{"compound": "Mg3MoO6", "space_group": "R3", "method": "r2SCAN, an upper bound", "polar well depth [meV/atom]": 46.9, "polarisation switching energy barrier E_b [meV/atom]": 68.6}
{"compound": "Ta12MoO33", "space_group": "C2", "method": "r2SCAN, an upper bound", "polar well depth [meV/atom]": 84.8, "polarisation switching energy barrier E_b [meV/atom]": 84.8}
{"compound": "Sr3Sc4O9", "space_group": "R3", "method": "r2SCAN, an upper bound", "polar well depth [meV/atom]": 4.4, "polarisation switching energy barrier E_b [meV/atom]": 4.4}
{"compound": "SrCa3Hf4O12", "space_group": "Pm", "method": "r2SCAN, an upper bound", "polar well depth [meV/atom]": 51.7, "polarisation switching energy barrier E_b [meV/atom]": 51.7}